First-principles data

| formula | symmetry | case | functional | remark | mean electron effective mass [m_e] | lab value |
|---|---|---|---|---|---|---|
| BiSb5Se6Te3 | #156 | - | TM | - | 0.16 | - |
| calcium stannate | #148 | +1.5% shear deformation between [0001] and [1-100] | LMBJ | - | 0.54 | - |
| Na2LiSbS4 | #82 | - | TASK | doubtful | 1.08 | - |
| K4BeAsP | #160 | - | SCAN | - | 0.30 | - |
| PbMnWO6 | #149 | - | vdW-DF-C09 | doubtful | 1.74 | - |
| zinc selenide | #136 | +1.5% biaxial strain in (100), no Poisson relaxation | r²SCAN | - | 0.13 | unstrained ZnSe (F-43m): electron mass = 0.142 m_e |
| cubic calcium metasilicate perovskite | #221 | [001] axis strained uniaxially by -4.5% | PBEsol+D3 | - | 0.52 | - |
| cadmium diarsenide | #98 | -1.6% (100) biaxial strain | r²SCAN | - | 0.11 | unstrained CdAs2 (I4122): electron mass = 0.2 m_e |
| CsIF2 | #166 | - | SCAN | - | 0.91 | - |
| Rb4CsH5 | #166 | - | PBEsol | doubtful | 0.50 | - |
| Ag3GeF7 | #160 | [11-20] axis strained uniaxially by -1.5% | r²SCAN | - | 0.47 | - |
| Ba2HgSe2F2 | P-4m2 | - | PBEsol | - | 0.27 | - |